Task: estimate the r2SCAN meta-GGA result for Rh in Fm-3m (under uniaxial tension along [111], all other stress components relaxed) (remark: run without spin, though a magnetic state lies lower at the highest stress).
Answer: strain perpendicular to both the pulling direction and [1-10] at 1% axial extension -0.2 %, strain perpendicular to both the pulling direction and [1-10] at 2.5% axial extension -0.5 %, strain perpendicular to both the pulling direction and [1-10] at 5% axial extension -0.9 % and strain perpendicular to both the pulling direction and [1-10] at 7.5% axial extension -1.3 %

Q: What does r2SCAN meta-GGA give for an O atom (bonded to 2 In and 1 Ga; 2.69 Å from the defect) at interstitial H (charge -1; as H on metal; nearest metals Ga at 1.5 Å, Ga at 2.6 Å, Ga at 2.9 Å, In at 2.9 Å and In at 3.3 Å) in amorphous oxide of In and Ga in the atomic ratio 2:1 (remark: not checked against measurements; a learned potential made the glass; usually not the lowest form at this charge; includes a lasting rearrangement of the glass; without the cell's charged background, about 0.2 eV higher per unit of positive charge; with the core hole its sign may differ)?
A: The O 1s XPS binding energy shift (initial-state approximation) referenced to the mean of all O sites in the defect-free film is -0.56 eV and the O 1s BE shift (initial state only, same atom, defective minus pristine) is -0.21 eV.

Q: What does PBEsol ΔSCF on r2SCAN geometries give for an added O atom (bonded to 2 Ti at 1.86 to 2.08 Å and 1 Zr at 1.99 Å; 1.7 Å into the amorphous ZrO2 from the electrode's outer plane) at interstitial O (1.7 Å into the amorphous ZrO2 from the electrode's outer plane) in a stack of amorphous ZrO2 between TiN(001) electrodes with 5.2 more O per nm² (remark: atoms' shifts narrowly missed their lab check; one small model of the interface; includes a wider rearrangement of the stack; atoms move off their sites; the shift's zero is unsure by a few tenths of an eV)?
A: The O 1s core-level shift (CLS) referenced to the average binding energy 3 to 5.5 Å from the metal in amorphous ZrO2 with the defect absent is -0.37 eV, the initial-state term of ΔEB(O 1s) relative to the mean EB at 3–5.5 Å from the metal in defect-free amorphous ZrO2 is 0.08 eV and the final-state term of ΔEB(O 1s) relative to the mean EB at 3–5.5 Å from the metal in defect-free amorphous ZrO2 is -0.45 eV.

Task: estimate the LAK on r2SCAN geometries result for an O atom (bonded to 2 In, 1 Ga and 2 Zn; to 2 In, 1 Ga and 1 Zn without the defect; 2.86 Å from the defect) at interstitial H (charge -1; as H on metal; nearest metals Ga at 1.6 Å, Zn at 2.1 Å, In at 3.1 Å, Zn at 3.2 Å and In at 3.3 Å) in amorphous In-Ga-Zn-O (In:Ga:Zn = 3:1:2) (remark: such values missed their lab check; a learned potential made the glass; usually not the lowest form at this charge; includes a lasting rearrangement of the glass).
Answer: C_Q(¹⁷O) -3.57 MHz

Task: estimate the HSE06 hybrid DFT result for interstitial silicon (Si_i) in beta-Si3N4 (most stable geometry for each charge state) (remark: the spin is unsure; not checked against measurements).
Answer: minimum principal component of the elastic dipole tensor for q = 0 (positive = expansive) 0.2 eV, P2 (q = 0), elastic dipole tensor eigenvalue with P1 ≤ P2 ≤ P3 (positive for expansion) 7.7 eV and P1 in the 0 charge state (elastic dipole principal values ordered P1 ≥ P2 ≥ P3, positive for dilatation of the crystal) 16.9 eV

Task: estimate the r2SCAN+rVV10 on r2SCAN geometries result for one excess Mg atom in amorphous Si-rich silicon nitride (SiN) hydrogenated to 13 at.% H (q = +2 e, Fermi level in mid-gap, arithmetic mean over the global-minimum sites of the cells) (remark: not checked against measurements; the glass is a bond-switching model).
Answer: dissolution energy relative to bulk Mg 0.66 eV and insertion energy relative to an isolated Mg atom -1.16 eV

Q: What does ωB97M-V without VV10//ωB97X-D3(BJ) give for gaseous Mg(vinyl)2 (name: divinylmagnesium)?
A: The μ_tot is 0.38 D.

Task: estimate the r2SCAN on r2SCAN+rVV10 geometries result for a surface Si atom (bonded to 3 Si, and to F of the adsorbate; 0.3 Å below the adsorbate-free surface's top heavy atom; one of 3 alike) beside reacted ClF3 (split into Cl (on Si) and 3 × F (on Si)) on bare Si(100), with buckled dimers (p(2×2)) (coverage 0.85 per nm²) (remark: other products may be lower).
Answer: ground-state q_Bader(Si) 0.83 e, QTAIM charge of Si in the presence of the core hole, including the hole's charge -0.24 e and peak-to-peak variation of the initial-state silicon 2p3/2 shift among like atoms 0.15 eV

Task: estimate the ωB97M-V//ωB97X-D3(BJ) result for the reaction GeBr2I(g) → GeBrI(g) + Br(g) (remark: not checked against measurements).
Answer: bond cleavage energy at 0 K 1.48 eV

Task: estimate the RPBE ΔSCF on r2SCAN+rVV10 geometries result for a P atom (bonded to 3 H, and to Mo of the surface) of intact adsorbed PH3 on Mo(110), with half a layer of O in threefold hollows (2×1) (coverage 0.89 per nm²) (remark: not checked against measurements).
Answer: P 2p3/2 chemical shift from phosphorus bonded to 3 H in the free PH3 molecule, vacuum-referenced by adding the adsorbate-free surface's work function -1.38 eV

Q: What does a collision-limit estimate on ωB97M-V//PBE0-D3(BJ) give for the gas-phase reaction MoCl(NMe2)4 → MoCl(NMe2)3 + NMe2 (remark: not checked against measurements)?
A: The log10 of the upper limit to the high-pressure-limit rate constant (s⁻¹) at 200 °C is 1.0, the log10 of the upper limit to the high-pressure-limit rate constant (s⁻¹) at 300 °C is 4.1 and the log10 of the upper limit to the high-pressure-limit rate constant (s⁻¹) at 400 °C is 6.3.

Task: estimate the DFT (PBEsol) result for the band of the symmetric N-H stretch of weakly hydrogen-bonded NH2 bonded to Si (the lower in wavenumber of 2 such; 4 modes per cell) on α-cristobalite SiO2(101) with 4.9 NH2 per nm² (1.6 nm² cell) (remark: such values missed their lab check in r2SCAN+rVV10; one of several forms of this termination).
Answer: intensity-weighted harmonic frequency ΣI_iω_i/ΣI_i 3251 cm⁻¹